DFT results

Formula; Symmetry; System; Theory; E_surf [J/m2]
MgAl5O8; F-43m; (100) surface; r2SCAN; 0.48
UAl; Cmcm; (001) surface; r2SCAN; 1.24